DFT results

Co3PdC (Pm-3m) by DFT (PBEsol) → DOS within ~0.2 eV of E_F 1.210 states/eV per atom, degree of spin polarisation around E_F -39.84 %, maximum local spin moment 1.043 Bohr magnetons
LaTaNbIr2 (I-4m2) by HSE06 hybrid DFT → DOS within ~0.2 eV of E_F 0.540 states/eV per atom, polycrystalline shear modulus in the Voigt-Reuss-Hill approximation 60.46 GPa, VRH-averaged elastic modulus E 161.3 GPa, elastic stiffness coefficient c11 270.6 GPa, elastic stiffness coefficient c12 131.9 GPa, elastic stiffness coefficient c13 117.8 GPa
Cs2ZnF5 (P4/mmm), -1% biaxial strain in the (001) plane by WC (remark: doubtful: the average over energy may be far from the value at the Fermi level itself, and can even change the other way) → DOS within ~0.2 eV of E_F 0.864 states/eV per atom
In3Sb2 (P-3m1) by HSE06 hybrid DFT → DOS within ~0.2 eV of E_F 0.309 states/eV per atom